Simulation summary

Calculations on indium sulfide (In2S3) in C2/m with rVV10 yield a lowest optical phonon at the zone centre (negative if imaginary) of -43.81 cm⁻¹.

With HSE03, we obtain for ZnLaScCd in I-4m2 (on the lattice of MgLaScCd) a lowest optical phonon at the zone centre (negative if imaginary) of 79.36 cm⁻¹.

With MACE-MPA-0 (machine-learned potential), we obtain for Ag2As4Ba3Cd2 in P-3m1 a lowest optical phonon at the zone centre (negative if imaginary) of 33.75 cm⁻¹.

Calculations on PbSe5Sn4 in I4/m (at 8 GPa) with GGA-PBEsol yield a lowest optical phonon at the zone centre (negative if imaginary) of 40.86 cm⁻¹.

With SevenNet-l3i5 (machine-learned potential), we obtain for AuBaCaP in F-43m a lowest optical phonon at the zone centre (negative if imaginary) of 55.95 cm⁻¹.

With r²SCAN, we obtain for AlAs2In4Sb3 in Imm2 a lowest optical phonon at the zone centre (negative if imaginary) of 35.59 cm⁻¹, a mean lattice thermal conductivity at 300 K of 9.348 W/(m K) and a mean lattice thermal conductivity at 300 K with a single isotope of each element of 9.380 W/(m K).

Calculations on Cu4S3Se3Zr2 in Cm with r²SCAN yield a lowest optical phonon at the zone centre (negative if imaginary) of 14.89 cm⁻¹.

With GGA-PBEsol, we obtain for PtNi2Co3 in P4/mmm (on the lattice of PtNi2Al3) a lowest optical phonon at the zone centre (negative if imaginary) of 79.89 cm⁻¹.

Calculations on AlBaCu2 in R-3m with HSE yield a lowest optical phonon at the zone centre (negative if imaginary) of 53.40 cm⁻¹.

Calculations on AlCl6Cs2Li in Fm-3m with GGA-PBEsol yield a lowest optical phonon at the zone centre (negative if imaginary) of 58.88 cm⁻¹, a mean electronic relative permittivity of 3.134, a long-wavelength refractive index (mean over directions) of 1.770 and a birefringence (extraordinary less ordinary index) of 0.000.

Calculations on Ga2Se2Te in I41md (-4.5% biaxial strain in the (110) plane, other dimensions held) with GGA-PBEsol yield a lowest optical phonon at the zone centre (negative if imaginary) of 41.03 cm⁻¹.

Calculations on Mg2SSe4Zn3 in R3m with PET-OMat-S (machine-learned potential) yield a lowest optical phonon at the zone centre (negative if imaginary) of 35.89 cm⁻¹.

With r²SCAN, we obtain for Cu2PdSn4 in R-3m a lowest optical phonon at the zone centre (negative if imaginary) of 58.33 cm⁻¹.

Calculations on BaPdTe in F-43m with PET-OMat-S (machine-learned potential) yield a lowest optical phonon at the zone centre (negative if imaginary) of 32.23 cm⁻¹.

Calculations on AsFO in P2_1 with r²SCAN+D3(BJ) yield a lowest optical phonon at the zone centre (negative if imaginary) of 77.17 cm⁻¹.

With HSE, we obtain for ordered Ba0.5Sr0.5 in Cmmm a lowest optical phonon at the zone centre (negative if imaginary) of 35.37 cm⁻¹.

Calculations on ordered Ge1.5Si1.5C in Pmm2 (at 1.5 GPa) with SevenNet-0 (machine-learned potential) (remark: doubtful: it relaxed to a cell whose proportions differ from the given one's by over 8%) yield a lowest optical phonon at the zone centre (negative if imaginary) of 86.39 cm⁻¹.

Calculations on CdPbTeO6 in P312 with HSE yield a lowest optical phonon at the zone centre (negative if imaginary) of 79.11 cm⁻¹.

With GGA-PBEsol, we obtain for BaTe4Tl2 in Cccm a lowest optical phonon at the zone centre (negative if imaginary) of 15.76 cm⁻¹.

With MACE-MPA-0 (machine-learned potential), we obtain for BiI6In2Rb in R3 a lowest optical phonon at the zone centre (negative if imaginary) of 19.07 cm⁻¹.

Calculations on HfN4TiZr2 in Pmm2 with SevenNet-l3i5 (machine-learned potential) yield a lowest optical phonon at the zone centre (negative if imaginary) of 149.5 cm⁻¹.

Calculations on Cu2LiPSe4 in I-42m with PET-MAD-S 1.6+D3(BJ) (machine-learned potential) yield a lowest optical phonon at the zone centre (negative if imaginary) of 54.54 cm⁻¹.

Calculations on Ga3Mg2Ni in Pmm2 with GGA-PBEsol yield a lowest optical phonon at the zone centre (negative if imaginary) of 43.46 cm⁻¹.

Calculations on Au2CaSn2 in I4/mmm with PBEsol+D3(BJ) yield a lowest optical phonon at the zone centre (negative if imaginary) of -44.92 cm⁻¹.